DFT results

Calculations on chalcopyrite copper aluminum sulfide (fixed CuGaS2 cell) with GGA-PBEsol yield a directional harmonic mean hole mass ⟨1/m_h*⟩⁻¹ of 0.633 mₑ. Experiment gives unstrained CuAlS2 (I-42d) a hole mass of 1.1 m_e (single crystal, heavy holes, topmost valence band V1, from exciton translation mass 1.0-1.3, exciton reflectivity analysis).